r²SCAN+rVV10 gives glassy Ge₃₄Se₂₁Te₄₅ (remark: a learned potential made the glass) a harmonic heat capacity at 100 K of 0.192 J/(g K), a harmonic heat capacity at 150 K of 0.220 J/(g K), a harmonic heat capacity at 200 K of 0.233 J/(g K), a harmonic heat capacity at 250 K of 0.239 J/(g K), a harmonic heat capacity at 300 K of 0.243 J/(g K) and a harmonic heat capacity at 400 K of 0.247 J/(g K).

r²SCAN+rVV10 predicts that amorphous Sb20As13Se56S11 (remark: a learned potential made the glass; this method failed its lab check; its conductivities tend to be low) has a κ_AF(300 K) of 0.144 W m⁻¹ K⁻¹ and a thermal diffusivity coefficient at 300 K of 0.106 mm²/s.

r2SCAN meta-GGA predicts that glassy Si₀.₅₄Al₀.₂₃Zr₀.₂₃OxNy (N/(N+O) = 0.09) (remark: a learned potential made the glass) has a dielectric constant κ (static) of 7.849.

r²SCAN+rVV10 gives glassy Hf₀.₈₈Al₀.₁₂OxNy (N/(N+O) = 0.41) (remark: a learned potential made the glass) a minimum thermal conductivity at 300 K (Cahill-Pohl model) of 0.94 W m⁻¹ K⁻¹, a high-temperature k_min from the Cahill model of 1.0 W m⁻¹ K⁻¹, a compressional wave velocity of 4.94 km s⁻¹ and a shear sound velocity of 2.59 km s⁻¹.

r2SCAN meta-GGA predicts that a-Cu₃₀Ni₅₁P₁₉ (remark: a learned potential made the glass; this method failed its lab check) has a total thermal conductivity at 600 K of 11.8 W m⁻¹ K⁻¹.

r²SCAN+rVV10 predicts that amorphous In80Zr12Hf8 oxide (remark: a learned potential made the glass; this method failed its lab check; its conductivities tend to be low) has a k_AF (T = 600 K) of 0.947 W m⁻¹ K⁻¹.

r²SCAN+rVV10 gives amorphous Ge30Ga15Se55 (remark: a learned potential made the glass; its conductivities tend to be high) a minimum thermal conductivity at 300 K (Cahill-Pohl model) of 0.36 W m⁻¹ K⁻¹, a high-temperature k_min from the Cahill model of 0.36 W m⁻¹ K⁻¹, a compressional wave velocity of 2.78 km s⁻¹ and a shear sound velocity of 1.55 km s⁻¹.

r²SCAN+rVV10 gives glassy Ga₂₆Ge₂₀Se₅₄ (remark: a learned potential made the glass; this method failed its lab check; its conductivities tend to be low) a κ_AF(300 K) of 0.228 W m⁻¹ K⁻¹ and a thermal diffusivity coefficient at 300 K of 0.151 mm²/s.